First-principles data

According to PET-OMat-S (machine-learned potential), a (100) slab of ordered Sn0.25Ge0.75 (space group P2/m) (hydrogen-terminated film, 6.8 Å thick) (remark: doubtful: a label or description may not fit the structure that was computed) has a surface energy relative to the bulk and H2 molecules of 0.231 J/m².
At the PBEsol level, a (10-10) slab of ordered Sn0.5Ge0.5 (space group P63mc) (hydrogen-terminated film, 3.7 Å thick) shows a surface energy relative to the bulk and H2 molecules of 0.332 J/m².